trigonal SrZn13S14 (P3, #143) was studied in r²SCANh, where its ΔH_f equals -1.1 eV/atom.
Within r²SCAN, orthorhombic LaSc2O4 (Cmcm, #63) is found to have a ΔH_f of -3.6 eV/atom.
Within r²SCAN, hexagonal Ta4SiC3 (P63/mmc, #194) is found to have a ΔH_f of -0.6 eV/atom.
Within r²SCAN+rVV10, Li3Al3SbAsTe2Br2 (Pmm2) is found to have a ΔH_f of -1.0 eV/atom.
orthorhombic TlGaO2(OH)2 (Pnma, #62) was studied in HSE06+D3, where its ΔH_f equals -1.2 eV/atom.
Within r²SCAN+rVV10, tetragonal ThHfO4 (I41/a, #88) is found to have a ΔH_f of -4.0 eV/atom.
Within r²SCAN+rVV10, tetragonal Na2CuSbSe4 (I-42m, #121) is found to have a ΔH_f of -0.6 eV/atom.
Zr9SiAs8 (R-3) was studied in r²SCAN, where its ΔH_f equals -1.2 eV/atom.
Within r²SCAN, orthorhombic Ti2Al5Ge (Cmmm, #65) is found to have a ΔH_f of -0.4 eV/atom.
rhombohedral RbLi2Te (R3m, #160) was studied in r²SCAN+rVV10, where its ΔH_f equals -0.8 eV/atom.
V12WN3 (P-1) was studied in r²SCAN, where its ΔH_f equals -0.6 eV/atom.
SrAl3Ge (P4/mmm) was studied in r²SCAN, where its ΔH_f equals -0.3 eV/atom.
Cd14SnSe16 (Cm) was studied in r²SCAN+rVV10, where its ΔH_f equals -0.7 eV/atom.
Within r²SCAN, cubic Ti3Co4Al8 (Fm-3m, #225) is found to have a ΔH_f of -0.5 eV/atom.
Within r²SCANh, Ba31CaTi7SiN32 (P1) is found to have a ΔH_f of -1.0 eV/atom.
Within r²SCAN+rVV10, orthorhombic ZnAlSbTe (I212121, #24) is found to have a ΔH_f of -0.3 eV/atom.
Within r²SCAN, rhombohedral Ca7Ge2S6 (R-3m, #166) is found to have a ΔH_f of -2.1 eV/atom.
Within r²SCAN+D4, rhombohedral Cd(NH3)F2 (R3m, #160) is found to have a ΔH_f of -1.3 eV/atom.
Within r²SCAN+U+rVV10, triclinic Cu3Ge4O10(OH)2 (P-1, #2) is found to have a ΔH_f of -1.4 eV/atom.
orthorhombic HfSb2 (Cmcm, #63) was studied in r²SCAN+rVV10, where its ΔH_f equals -0.4 eV/atom.
Within r²SCAN, hexagonal LiSrSb (P63/mmc, #194) is found to have a ΔH_f of -1.1 eV/atom.
alpha-Fe2O3 was studied in GGA-PBEsol, where its ΔH_f equals -1.3 eV/atom. Experimentally, it has a formation enthalpy of -196.5 kcal/mol (hematite, 298 K).
Within r²SCAN, orthorhombic Zr2GeAs (Cmcm, #63) is found to have a ΔH_f of -1.1 eV/atom.
Y2CuScO6 (P-1) was studied in r²SCAN, where its ΔH_f equals -3.0 eV/atom.